First-principles data

When the TiN/HfO2 (2.75 nm)/SiO2 (0.4 nm) gate stack with 2 Al and 1 Sc in the cap plane, 3 vacancies in the oxygen plane and 4 vacancies in the contact plane is calculated with our DFT code (r²SCAN), the threshold voltage V_th is 0.959 V, the log10(J_G) is -13.5 A/cm², the Q_ch/q is 3.96e-05 10¹²/cm² and the effective work function is 5.16 eV.

We ran drift-diffusion with the PBEsol/HSE06 barrier on the NbN/HfO2 (1.8 nm)/SiO2 (1 nm) gate stack with 1 Sr in the cap plane, 3 N in the oxygen plane and 2 vacancies in the second plane and found that its threshold voltage V_th is 0.491 V.

We ran our DFT code (PBE) on WC on 2.4 nm HfO2 and 0.7 nm SiO2, cap plane with 1 Sc, oxygen plane with 3 N and found that its threshold voltage V_th is 0.311 V, its log10(J_G) is -6.71 A/cm², its effective work function is 4.52 eV and its interfacial separation energy is 6.96 J/m^2.

When MoC/HfO2 (1.8 nm)/SiO2 (0.7 nm) with 2 N in the oxygen plane and 4 Al in the contact plane is calculated with VASP (PBE), the threshold voltage V_th is 0.00894 V, the Q_ch/q is 10.9 10¹²/cm² and the effective work function is 4.21 eV.

When the NbC gate on 2.8 nm HfO2 with a 0.6 nm SiO2 interfacial layer and 1 N in the oxygen plane is calculated with drift-diffusion with the PBEsol/HSE06 barrier, the threshold voltage V_th is -0.377 V.

When TiC electrode on a HfO2/SiO2 bilayer (1.2 nm/0.5 nm) with an oxygen plane containing 3 carbon and a contact plane containing 2 hafnium and 2 tantalum is calculated with our DFT code (LDA), the threshold voltage V_th is 0.423 V, the Q_ch/q is 5.64 10¹²/cm², the effective work function is 4.61 eV and the interfacial separation energy is 9.40 J/m^2.

When the TaC/HfO2/SiO2 interface model with HfO2 and SiO2 thicknesses of 2.5 and 0.5 nm, 1 Al in its cap plane and 3 N in its oxygen plane is calculated with VASP (PBE), the threshold voltage V_th is -0.396 V, the log10(J_G) is -2.55 A/cm² and the effective work function is 3.81 eV.

We ran our DFT code (r²SCAN) on the HfN gate on 2.2 nm HfO2 with a 0.7 nm SiO2 interfacial layer and 3 C in the oxygen plane and found that its threshold voltage V_th is 0.147 V, its log10(J_G) is -4.98 A/cm² and its effective work function is 4.36 eV.

When the ZrN/HfO2 (2.3 nm)/SiO2 (0.7 nm) gate stack with 2 Al in the cap plane, 3 vacancies in the oxygen plane, 4 vacancies in the contact plane and 1 O in the second plane is calculated with VASP (PBE), the threshold voltage V_th is 0.385 V, the Q_ch/q is 4.21 10¹²/cm² and the effective work function is 4.60 eV.

When the TaN/HfO2 (1.8 nm)/SiO2 (0.7 nm) gate stack with 1 Al and 1 Sc in the cap plane, 3 vacancies in the oxygen plane and 4 vacancies in the contact plane is calculated with our DFT code (LDA), the threshold voltage V_th is 0.457 V, the log10(J_G) is -4.69 A/cm², the effective work function is 4.66 eV and the interfacial separation energy is 6.82 J/m^2.